Simulation summary

Task: estimate the rev-vdW-DF2 result for IrSbS [Pca21].
Answer: magnetic moment 0.00 μB/atom

Task: estimate the DFT (r2SCAN) result for VCu intermetallic [P4/nmm, #129].
Answer: magnetic moment 0.00 μB/atom

Task: estimate the DFT (r2SCAN) result for Y2NiAlGe5 [Amm2].
Answer: magnetic moment 0.00 μB/atom

Task: estimate the DFT (r2SCAN) result for lanthanum tin selenide (La₄SnSe₃) [I4/mmm, #139].
Answer: magnetic moment 0.00 μB/atom

Q: What does hybrid DFT (HSE06) give for Ba₅Nb₂O₉(O₂) [C2/c, #15]?
A: The magnetic moment is 0.00 μB/atom.

Q: What does optB86b-vdW give for ZrSnSe4 [P-3m1]?
A: The magnetic moment is 0.00 μB/atom.

Task: estimate the DFT (r2SCAN) result for YRuGa₃ intermetallic [Pm3̄m, #221].
Answer: magnetic moment 0.00 μB/atom

Task: estimate the DFT (r2SCAN) result for barium gold antimonide (BaAu₂Sb₂) [P2₁/m, #11].
Answer: magnetic moment 0.00 μB/atom

Q: What does DFT-PBEsol give for scheelite HfGeO₄?
A: The magnetic moment is 0.00 μB/atom.

Task: estimate the DFT (r2SCAN) result for AgCu₂SbSe₄ [I4̄, #82].
Answer: magnetic moment 0.00 μB/atom

Q: What does hybrid DFT (HSE06) give for titanium tungsten nitride (Ti₃WN₄) [Pm3̄m, #221]?
A: The magnetic moment is 0.00 μB/atom.

Q: What does r2SCAN+rVV10 give for ternary skutterudite Ge3Ir2Se3 [R-3]?
A: The magnetic moment is 0.00 μB/atom.

Task: estimate the DFT (r2SCAN) result for sodium palladium fluoride (NaPdF₃) [P1̄, #2].
Answer: magnetic moment 0.00 μB/atom

Task: estimate the DFT (r2SCAN) result for ZrNiCuZn intermetallic [F4̄3m, #216].
Answer: magnetic moment 0.00 μB/atom

Q: What does r2SCANh give for calcite-type ScBO₃?
A: The magnetic moment is 0.00 μB/atom.

Q: What does r2SCAN+rVV10 give for thallium copper titanium sulfide (TlCuTiS₃) [Cmcm, #63]?
A: The magnetic moment is 0.00 μB/atom.

Task: estimate the HSE06+D3 result for Ag₂GeTe₂S [Cmc2₁, #36].
Answer: magnetic moment 0.00 μB/atom

Q: What does r2SCAN+rVV10 give for Cu₂ZnGeTe₂S₂ [C2, #5]?
A: The magnetic moment is 0.00 μB/atom.

Task: estimate the r2SCANh result for cadmium aluminum bismuth telluride (CdAlBiTe) [Pmn2₁, #31].
Answer: magnetic moment 0.00 μB/atom

Q: What does DFT (r2SCAN) give for Ag2BeSnSe4 [I-4]?
A: The magnetic moment is 0.00 μB/atom.

Q: What does r2SCAN+rVV10 give for ordered CdTe₀.₂₅Se₀.₇₅ [R3m, #160]?
A: The magnetic moment is 0.00 μB/atom.

Q: What does r2SCAN+rVV10 give for Cu2ZnSnTe2Se2 [C2]?
A: The magnetic moment is 0.00 μB/atom.

Task: estimate the DFT-PBEsol result for Sc₃PtCu₂ intermetallic [P3̄m1, #164].
Answer: magnetic moment 0.00 μB/atom

Task: estimate the DFT (r2SCAN) result for Zn₂NCl [Pna2₁, #33].
Answer: magnetic moment 0.00 μB/atom